First-principles data

## the reaction N(CH3)2* → CH3NCH2* + H* on Mo/N-terminated β-Mo2N(001)
harmonic transition-state theory on rev-vdW-DF2 results
remark: this method missed its lab check on barriers
log10 of the forward rate constant in s⁻¹ at 200 °C: 8.9
log10 of the forward rate constant in s⁻¹ at 300 °C: 9.6
log10 of the forward rate constant in s⁻¹ at 400 °C: 10.0
log10 of the reverse reaction rate per site in s⁻¹ at unit coverages and 300 °C: 2.2

## CH₃N(CH₃)CH₂C* dissociation to CH₃N(CH₃)CHC* + H* on the NiAl(110) surface exposing both Al and Ni
harmonic transition-state theory on optB88-vdW//rev-vdW-DF2 results
remark: the same calculation in rev-vdW-DF2 missed its lab check on barriers
log10 of the forward rate constant in s⁻¹ at 200 °C: 5.3
log10 of the forward rate constant in s⁻¹ at 300 °C: 6.6
log10 of the forward rate constant in s⁻¹ at 400 °C: 7.6
log10 of the reverse reaction rate per site in s⁻¹ at unit coverages and 300 °C: 6.2